Calculated properties

Zr3Pd3Zn2Al (Amm2), neutral Pd interstitial, 27-atom cell by r2SCAN+SOC -> DOS near EF (about ±0.4 eV) 0.569 states/eV per atom
Si5C (P-4m2, no. 115), Ge replacing C (GeC), 1 in 8 by r2SCAN+SOC -> DOS near EF (about ±0.4 eV) 0.034 states/eV per atom
Ba2Ag3GaAl4 (P-4m2), Mg substituting for Ag (4-fold site), 8.33% Mg by DFT-PBEsol -> DOS near EF (about ±0.4 eV) 0.567 states/eV per atom
Mn3Co2Pt3Ni4 (P4mm), Ag substituting for Ni (next to 4 Mn, 4 Ni and 4 Pt), 25% Ag by WC -> DOS near EF (about ±0.4 eV) 1.068 states/eV per atom, spin polarization near EF -14.14 %, total magnetic moment per cell 16.17 μB, maximum spin magnetic moment on a single atom 3.667 μB